Calculated properties

| Formula | Space group | Functional | Remark | Result |
|---|---|---|---|---|
| Bi7SnSi5O20(AsO4) | P1 | r²SCAN | - | self-trapping energy of the hole polaron 1.01 eV; self-trapped hole level depth 2.07 eV |
| sodium zinc orthosilicate | Pc | r²SCAN | - | self-trapping energy of the hole polaron 0.57 eV; self-trapped hole level depth 1.70 eV |
| Rb2CaCdF6 | P4/mbm | r²SCAN | - | self-trapping energy of the hole polaron 0.55 eV; self-trapped hole level depth 1.77 eV; energy barrier for small-polaron hopping of holes 0.13 eV |
| BeWO4 | P63mc | r²SCAN | - | self-trapping energy of the hole polaron 0.42 eV; self-trapped hole level depth 1.13 eV |
| barium erbium niobate | I4/m | r²SCAN | - | self-trapping energy of the hole polaron 0.50 eV; self-trapped hole level depth 1.64 eV |
| H8Si9C4O15F6 | P1 | r²SCAN+rVV10 | no self-trapped carrier was found | self-trapping energy of the hole polaron 0.00 eV |
| α-gallia | R-3c | r²SCAN | - | self-trapping energy of the hole polaron 0.56 eV; self-trapped hole level depth 1.81 eV |
| Cs3Cu2Br5 | Pnma | r²SCAN+rVV10 | - | self-trapping energy of the hole polaron 0.49 eV; self-trapped hole level depth 1.03 eV |
| stannous phosphite | P-3 | r²SCAN+rVV10 | - | self-trapping energy of the hole polaron 0.04 eV; self-trapped hole level depth 0.79 eV |
| LiGa2Al3O8 | P4332 | r²SCAN | - | self-trapping energy of the hole polaron 0.82 eV; self-trapped hole level depth 2.09 eV |
| LiAlSi2O3N2 | P63/mmc | r²SCAN | - | self-trapping energy of the hole polaron 0.70 eV; self-trapped hole level depth 1.75 eV |
| K16ZnO2(CN2)7 | C2/m | r²SCAN+rVV10 | - | self-trapping energy of the hole polaron 0.51 eV; self-trapped hole level depth 1.23 eV |
| Sr2AlVO6 | Fm-3m | r²SCAN | - | self-trapping energy of the hole polaron 0.17 eV; self-trapped hole level depth 0.78 eV |
| ZnAl2O4 spinel | Fd-3m | r²SCAN | - | self-trapping energy of the hole polaron 0.22 eV; self-trapped hole level depth 0.99 eV |
| Na2S2O7 | P-1 | r²SCAN | - | self-trapping energy of the hole polaron 1.17 eV; self-trapped hole level depth 2.76 eV; O-centered hole polaron level depth 2.76 eV |
| K5(CN2)2(NH2) | Pccn | r²SCAN+rVV10 | - | self-trapping energy of the hole polaron 0.61 eV; self-trapped hole level depth 1.61 eV |
| Na8(O2)(OH)6 | P-1 | r²SCAN+rVV10 | - | self-trapping energy of the hole polaron 2.03 eV; self-trapped hole level depth 4.01 eV |
| (NH4)3NaSn4F12 | P1 | r²SCAN+rVV10 | - | self-trapping energy of the hole polaron 1.35 eV; self-trapped hole level depth 3.17 eV |
| Ca2BiNbO6 | R3 | r²SCAN | - | self-trapping energy of the hole polaron 0.88 eV; self-trapped hole level depth 1.83 eV |
| CaMgS2 | Fd-3m | r²SCAN+rVV10 | no self-trapped carrier was found | self-trapping energy of the hole polaron 0.00 eV |
| NaLaO(SO4) | P21/c | r²SCAN | - | self-trapping energy of the hole polaron 0.88 eV; self-trapped hole level depth 2.07 eV |
| Zn4Ta2O9 | P-3c1 | r²SCAN | - | self-trapping energy of the hole polaron 0.24 eV; self-trapped hole level depth 0.96 eV |
| Ba8Ti4O15(O2) | P1 | r²SCAN | - | self-trapping energy of the hole polaron 1.17 eV; self-trapped hole level depth 2.46 eV |
| magnesium pyrovanadate | C2/c | r²SCAN | - | self-trapping energy of the hole polaron 0.58 eV; self-trapped hole level depth 1.49 eV |
| yttrium(III) oxide | P42/nmc | r²SCAN | - | self-trapping energy of the hole polaron 0.90 eV; self-trapped hole level depth 2.23 eV |
| Na21Sr2O(CN2)11(NH2) | P1 | r²SCAN+rVV10 | - | self-trapping energy of the hole polaron 0.94 eV; self-trapped hole level depth 2.20 eV |
| Pb2Si15O32 | P1 | r²SCAN | - | self-trapping energy of the hole polaron 0.88 eV; self-trapped hole level depth 2.30 eV |
| wadeite-type Rb2SnSi3O9 | - | r²SCAN | - | self-trapping energy of the hole polaron 0.67 eV; self-trapped hole level depth 1.92 eV |
| Sc3CH3F8 | Cm | r²SCAN | - | self-trapping energy of the hole polaron 1.41 eV; self-trapped hole level depth 2.81 eV |
| K4Zn2OS3 | Cm | r²SCAN | - | self-trapping energy of the hole polaron 0.48 eV; self-trapped hole level depth 1.49 eV |
| BiAlO3 | R-3 | r²SCAN+rVV10 | - | self-trapping energy of the hole polaron 0.24 eV; self-trapped hole level depth 1.18 eV |
| Ba4Ce3O9(O2) | P-1 | r²SCAN | - | self-trapping energy of the hole polaron 0.75 eV; self-trapped hole level depth 1.72 eV |